Q: What does HSE06-D3(BJ)//r²SCAN+rVV10 give for the reaction O-Co(C5H5)* + H2S → O-Co(SH)* + CpH (co-reactant's ligand exchange; following O-H* + CoCp2 → O-Co(C5H5)* + CpH; the grafted Co is bonded to one O and one OH of the surface) on α-cristobalite SiO$_{2}$(101) terminated by 4.9 non-geminal single silanol groups per nm² (cell cross-section 1.63 nm² parallel to the surface) (remark: not checked against measurements; its electronic state is in doubt; the reference surface isn't in its lowest form)?
A: The precursor-state adsorption energy before reaction (negative = bound) is -0.84 eV, the net reaction energy including product desorption, from separated reactants to separated products is -0.15 eV, the overall reaction energy at the best site found, separated reactants to separated products is -0.26 eV and the energy of reaction from isolated reactants to adsorbed products, before any product desorbs is -0.50 eV.